Computed values

With a mean-field microkinetic model on r²SCAN+rVV10//rev-vdW-DF2 (worse than guessing on published processes), we obtain for thermal atomic layer deposition of iridium on Ir(211) from Ir(MeCp)(chd) with HCOOH as the co-reactant (doses: 10 Pa for 2 s then 100 Pa for 10 s, with 5 s purges, chd: 1,3-cyclohexadiene) (remark: this model missed its lab check; every site acts as a step edge in the model; the precursor already loosens a ligand as it lands; the model has no sink for the precursor's carbon, so any that stays limits growth; self-limited growth, with solid C favoured; not yet steady) a net number of Ir atoms deposited per unit area per cycle at 300 °C of 6.9 atoms/nm².